First-principles data

Within r²SCAN, Al(B) in MnB2TiO6 (R-3, rhombohedral) (25% Al substitution) is found to have a total magnetization of the cell of 10 μ_B and a highest spin moment of any atom of 4.380 μ_B.
Cl(Te) (next to 4 Hg) in ZnHgTe2 (P3m1, trigonal) (1 of 16 replaced) was studied in DFT-LDA, where its ΔE_sub equals 0.0 eV.
Within HSE, Au(Ag) in AgRhF6 (R-3, rhombohedral) (1 of 4 replaced) is found to have a density of states within about 0.4 eV of the Fermi energy of 0.133 states/eV per atom, a near-EF spin polarization of -99.99 %, a total magnetization of the cell of 8 μ_B and a highest spin moment of any atom of 1.068 μ_B.
The (100) surface of Cs2TlSb (Imm2) (13.8 Å film) was studied in r²SCAN, where its E_vac − E_VBM equals 2.1 eV.
A freestanding sheet of NiTe (nickel(II) telluride) (R3m, rhombohedral) (3-layer slab) was studied in rVV10, where its work function φ equals 4.7 eV.
Within r²SCAN, Ni(Fe) in Co2FeW (P4/mmm, tetragonal) (1 of 8 replaced) is found to have a density of states within about 0.4 eV of the Fermi energy of 0.760 states/eV per atom.
Al5S6 (C2/m) was studied in r²SCAN, where its lattice parameter a equals 6.169 Å, its b-axis length equals 10.64 Å, its lattice constant c equals 6.161 Å, its crystallographic density Dx equals 2.853 g/cm³, its mean nearest-neighbor separation equals 2.428 Å and its cell angle beta (conventional cell) equals 109.6 °.
Within HSE, the (110) surface of MgZrPdCu (F-43m) (6.8 Å film) is found to have a work function φ of 3.7 eV.
Within DFT-LDA, SnPbMgSe3 (P3m1, trigonal) (remark: doubtful: it includes the strain energy of another functional's geometry) is found to have an enthalpy of formation of -0.7 eV per atom.
Sn6In2CuAu3 (P-3m1, trigonal) was studied in HISS, where its density of states within about 0.4 eV of the Fermi energy equals 0.343 states/eV per atom.
Within HISS, Cu(Rh) in Co3Rh (Pm-3m, cubic) (1 of 8 replaced) is found to have a density of states within about 0.4 eV of the Fermi energy of 0.368 states/eV per atom, a near-EF spin polarization of -45.57 %, a total magnetization of the cell of 53.63 μ_B and a highest spin moment of any atom of 2.150 μ_B.
InAg4Au (Cmmm, orthorhombic) was studied in HSE, where its calculated energy band gap equals 0.0 eV.